Simulation summary

r2SCAN gives CdIn (Cmcm, No. 63) an E$_f$ of 0.00 eV/atom.
r2SCAN+U gives Ni$_2$In$_2$O$_7$ (Fd$\bar{3}$m, No. 227) an E$_f$ of -1.29 eV/atom.
r2SCAN+U predicts that InMo(BO3)2 (R-3) has an E$_f$ of -2.38 eV/atom.
r2SCAN gives θ-Al$_2$O$_3$ an E$_f$ of -3.29 eV/atom. In the lab, Al2O3 (corundum, R-3c) shows a formation enthalpy of -1675.7 kJ/mol (single crystal, 298.15 K, combustion calorimetry).
r2SCAN predicts that YTa$_3$O$_6$ (C2/m, No. 12) has an E$_f$ of -2.73 eV/atom.
PBEsol gives Ti$_2$CuAl$_5$ (P4/mmm, No. 123) an E$_f$ of -0.41 eV/atom.
r2SCAN+rVV10 predicts that Ca$_3$YTe$_4$ (Cmmm, No. 65) has an E$_f$ of -1.82 eV/atom.
r2SCAN gives Mg$_4$V$_6$N$_{12}$Te (I$\bar{4}$3m, No. 217) an E$_f$ of -0.99 eV/atom.